When O4 V1 Zn2 (Imma, orthorhombic) is calculated with r²SCAN, the density is 5.53 g/cm³, the energy above competing phases is 25 meV/atom and the cohesive energy is 4.75 eV/atom. Experiment gives O4 V1 Zn2 (Fd-3m) a density of 5.2 g/cm³. We ran r²SCAN on Cu2 Ru1 Y3 (P-3m1, trigonal) and found that its density is 6.74 g/cm³, its energy above competing phases is 12 meV/atom, its cohesive energy is 4.69 eV/atom and its states at Fermi level is 0.66 per eV per atom. When Ba2SrUO6 (P21/c) is calculated with r²SCAN+rVV10, the density is 6.72 g/cm³, the energy above competing phases is -33 meV/atom and the cohesive energy is 6.34 eV/atom. When coloradoite (HgTe) is calculated with r²SCAN+rVV10, the density is 7.83 g/cm³, the energy above competing phases is -160 meV/atom, the cohesive energy is 1.76 eV/atom and the states at Fermi level is 0.00 per eV per atom. As measured, it has a density of 8.09 g/cm³ (coloradoite, calculated from X-ray cell) and a cohesive energy of 295 kJ/mol, or 1.53 eV per atom (heats of formation). When Bi4 Pb1 S7 (Cm, monoclinic) is calculated with r²SCAN+rVV10, the density is 6.78 g/cm³, the energy above competing phases is 8 meV/atom and the cohesive energy is 3.39 eV/atom. Experiment gives Bi4 Pb1 S7 (monoclinic) a density of 6.74 g/cm³ (single crystal, calculated from lattice parameters, composition approximate). When fcc Tl is calculated with r²SCAN, the density is 11.39 g/cm³, the cohesive energy is 2.07 eV/atom and the states at Fermi level is 0.593 per eV per atom. Experiment gives Tl (P63/mmc) a density of 11.8 g/cm³ (298 K). Experiment gives Tl (hcp, P63/mmc) a cohesive energy of 182 kJ/mol. We ran r²SCAN on Sb3 Si3 Zr10 (P-62m, hexagonal) and found that its density is 6.76 g/cm³, its energy above competing phases is 83 meV/atom, its cohesive energy is 5.69 eV/atom and its states at Fermi level is 0.55 per eV per atom. We ran r²SCAN+rVV10 on Ba3SrZn2W2O12 (R3m) and found that its density is 7.57 g/cm³, its energy above competing phases is 6 meV/atom and its cohesive energy is 5.92 eV/atom. When γ-Ca2SiO4 is calculated with r²SCAN, the density is 2.98 g/cm³, the energy above competing phases is -24 meV/atom and the cohesive energy is 6.21 eV/atom. Experimentally, it has a density of 2.96 g/cm³ (γ, powder, X-ray diffraction). When ScHf4N5 (R-3m) is calculated with r²SCAN, the density is 11.93 g/cm³, the energy above competing phases is 22 meV/atom, the cohesive energy is 7.32 eV/atom and the states at Fermi level is 0.28 per eV per atom. We ran r²SCAN on La6 O12 W1 (R-3, rhombohedral) (spin-restricted) and found that its density is 6.59 g/cm³ and its cohesive energy is 6.96 eV/atom. When Sc2HfO5 (Cmcm) is calculated with r²SCAN, the density is 5.40 g/cm³, the energy above competing phases is 15 meV/atom and the cohesive energy is 7.40 eV/atom. When C1 N39 Nb32 (I4/m, tetragonal) (spin-restricted) is calculated with r²SCAN, the density is 7.21 g/cm³, the cohesive energy is 6.77 eV/atom and the states at Fermi level is 0.159 per eV per atom. We ran r²SCAN+U+rVV10 on Cu1 Mn1 O4 V1 (Cmcm, orthorhombic) and found that its density is 4.82 g/cm³ and its energy above competing phases is -2 meV/atom. When olivine-type Ca2GeO4 is calculated with r²SCAN, the density is 3.56 g/cm³, the energy above competing phases is -34 meV/atom and the cohesive energy is 5.58 eV/atom. When it is measured, the density is 3.53 g/cm³ (γ, olivine type). We ran r²SCAN on Ca3 Li4 N6 Si2 (C2/m, monoclinic) and found that its density is 2.87 g/cm³, its energy above competing phases is -28 meV/atom and its cohesive energy is 4.53 eV/atom. When Ag2 Hg1 Se4 Sn1 (I-42m, tetragonal) is calculated with r²SCAN+rVV10, the density is 6.38 g/cm³, the energy above competing phases is 16 meV/atom and the cohesive energy is 2.93 eV/atom. Experimentally, Ag2 Hg1 Se4 Sn1 (orthorhombic, Pmn21) has a density of 6.523 g/cm³ (calculated from X-ray data). When Ba1 Cs4 I6 (R-3c, rhombohedral) is calculated with r²SCAN, the density is 3.91 g/cm³, the energy above competing phases is 9 meV/atom and the cohesive energy is 2.98 eV/atom. We ran r²SCAN on ErRuAsO (P4/nmm) and found that its density is 9.36 g/cm³, its energy above competing phases is -18 meV/atom and its states at Fermi level is 0.23 per eV per atom. We ran r²SCAN on Ir1 La6 O12 (R-3, rhombohedral) and found that its density is 6.64 g/cm³, its energy above competing phases is -12 meV/atom and its cohesive energy is 6.54 eV/atom. When Fe1 Mo5 Ta6 (Immm, orthorhombic) is calculated with r²SCAN, the density is 13.77 g/cm³, the energy above competing phases is 25 meV/atom, the cohesive energy is 6.87 eV/atom and the states at Fermi level is 0.56 per eV per atom. We ran r²SCAN on Cu1 N1 Sr1 (Pnma, orthorhombic) and found that its density is 5.15 g/cm³, its energy above competing phases is -45 meV/atom and its cohesive energy is 4.04 eV/atom. We ran r²SCAN on B1 Be1 C8 O6 Zr16 (P2/m, monoclinic) (spin-restricted) and found that its density is 6.70 g/cm³, its cohesive energy is 7.21 eV/atom and its states at Fermi level is 0.299 per eV per atom. We ran r²SCAN+rVV10 on Ba1 Bi2 F8 (C2/m, monoclinic) and found that its density is 7.16 g/cm³, its energy above competing phases is 8 meV/atom and its cohesive energy is 4.43 eV/atom.